surface reaction WOCl<sub>4</sub>_ad → WOCl<sub>3</sub>_ad + Cl_ad on Si-terminated WSi<sub>2</sub>(112) (tetragonal phase) in the presence of 18.5 coadsorbed W per nm², surface cell area 1.24 nm²
functional: optB88-vdW//rev-vdW-DF2
remark: the same calculation in rev-vdW-DF2 missed its lab check on clean surfaces' barriers; the layer is metastable; the clean surface was searched harder than the layer; the clean surface's value is doubtful; further bonds break past the saddle
ΔΔE_TS (covered − clean, each vs. gas phase): -5.12 eV

reaction Ru(C2H5)Cp(CO)2* → Ru(C2H5)(CO)2* + (Cp)* on Ru(10-15) precovered with 4.1 C2H5 per nm², surface cell area 1.69 nm²
functional: optB88-vdW//rev-vdW-DF2
remark: the same calculation in rev-vdW-DF2 missed its lab check on clean surfaces' barriers; the barrier may be far too high, as the path may not begin at the reactant's lowest pose; the saddle has no imaginary mode on a rigid slab; DFT didn't follow the whole path; it binds differently on the clean surface; the clean surface's value is doubtful
ΔΔE_TS (covered − clean, each vs. gas phase): 1.78 eV

the reaction chd* → cyclo[CH2CHCHCHCHCH]* + H* on Rh(111) precovered with 3.0 CH2CHCH2 per nm², 1.01 nm² cell, chd: 1,3-cyclohexadiene
functional: rev-vdW-DF2
remark: this method missed its lab check on clean surfaces' barriers; the barrier may be too high, as the path starts above the reactants' lowest state; the layer rearranges into a higher form than its reference, and a lower one may exist; the clean surface's value is doubtful
ΔΔE_TS (covered − clean, each vs. gas phase): 1.15 eV

CH<sub>2</sub>C(a) → CHC(a) + H(a) on Al-terminated Al<sub>3</sub>Ti(110) predosed to a coverage of 10.7 C atoms/nm², surface cell area 1.4 nm²
functional: rev-vdW-DF2
remark: this method missed its lab check on clean surfaces' barriers; the layer has a lower arrangement that the search missed; the surface itself rearranges; counts from the reactant's rearranged layer; may include a further rebuilding of the surface
ΔΔE_TS (covered − clean, each vs. gas phase): -1.26 eV

elementary step SiCl<sub>2</sub>* → SiCl* + Cl* on CoSi(100) (Co/Si termination, O precoverage 10.2 nm⁻²), surface cell area 1.17 nm²
functional: rev-vdW-DF2
remark: this method missed its lab check on clean surfaces' barriers; the saddle has no imaginary mode on a rigid slab; the surface itself rearranges; counts from the reactant's rearranged layer; may include a further rebuilding of the surface
ΔΔE_TS (covered − clean, each vs. gas phase): -0.12 eV

HCOOH* → HCOO* + H* on acac-precovered Ir(111) (1.9 acac/nm²), 1.61 nm² cell, acac: acetylacetonate
functional: optB88-vdW//rev-vdW-DF2
remark: the same calculation in rev-vdW-DF2 missed its lab check on clean surfaces' barriers; the clean surface's cell may differ in width
ΔΔE_TS (covered − clean, each vs. gas phase): -0.09 eV

N(CH<sub>3</sub>)<sub>2</sub>(a) → CH<sub>3</sub>NCH<sub>2</sub>(a) + H(a) on Si-terminated Mo<sub>3</sub>Si(110) predosed to a coverage of 14.8 N atoms/nm², surface cell area 1.35 nm²
functional: optB88-vdW//rev-vdW-DF2
remark: the same calculation in rev-vdW-DF2 missed its lab check on clean surfaces' barriers; the layer has a lower arrangement that the search missed; the surface itself rearranges; counts from the reactant's rearranged layer; may include a further rebuilding of the surface
ΔΔE_TS (covered − clean, each vs. gas phase): -1.12 eV

reaction Cu(iPr-amd)* + H* → Cu* + HiPr-amd* on Al-terminated θ-CuAl2(001) precovered with 16.4 H per nm², 1.83 nm² cell, HiPr-amd: N,N'-diisopropylacetamidine, iPr-amd: N,N'-diisopropylacetamidinate
functional: optB88-vdW//rev-vdW-DF2
remark: the same calculation in rev-vdW-DF2 missed its lab check on clean surfaces' barriers; the barrier may be too high, as the path starts above the reactants' lowest state; the surface itself rearranges; the layer rearranges into a higher form than its reference, and a lower one may exist; may include a further rebuilding of the surface; the clean surface's value is doubtful; the barrier may be too low, as DFT didn't follow the whole path; the clean surface's cell may differ in width
ΔΔE_TS (covered − clean, each vs. gas phase): 1.15 eV